First-principles data

BaSrSeTe in R3m by PET-MAD-S 1.6 (machine-learned potential) => volume 36.8 Å³ per atom